First-principles data

a photodiode's simulation (drift-diffusion, with HSE06's gap and AMSET on r2SCAN's bands) run on Sr2LaAlGe2O9 (Cmcm) finished: bandwidth-efficiency product = 0.00 GHz, quantum efficiency at 248 nm = 0.00 %